DFT results

clean Ru(0001) vs. SiOCH modelled as methylated a-SiO2 with 2.8 Si-CH3/nm² and 1.4 OH/nm², initial uptake of tricarbonyl(trimethylenemethane)ruthenium after the inhibitor CF3COOH (100 Pa; a layer with a one-molecule gap in each cell wherever it stays), precursor partial pressure 10 Pa by transition-state theory on r2SCAN+rVV10 (no better than guessing on published processes) (remark: this method missed its lab check on sticking probabilities; first steps on ideal surfaces, not a film's selectivity; one patch of a glass that a learned potential made; the slab may have a lower form; this approach missed its lab check on selectivity) => log10 of the ratio of the uptake rate on Ru(0001) to that on SiOCH at 150 °C -14.9